First-principles data

According to the RPA on formation and cohesion (on r2SCAN's orbitals), Y3CS2 [No. 71] has an E_coh (RPA) of 6.05 eV atom⁻¹ and a RPA formation energy of -1.81 eV atom⁻¹.

According to the RPA on formation and cohesion (on r2SCAN's orbitals), Pd7Sn [No. 225] has an E_coh (RPA) of 3.86 eV atom⁻¹.

According to the RPA on formation and cohesion (on r2SCAN's orbitals), Mg2PN3 [Cmc21] has an E_coh (RPA) of 4.45 eV atom⁻¹ and a RPA formation energy of -1.06 eV atom⁻¹.

At the the RPA on formation and cohesion (on r2SCAN's orbitals) level, PtIn2 [Fm-3m] shows an E_coh (RPA) of 4.05 eV atom⁻¹.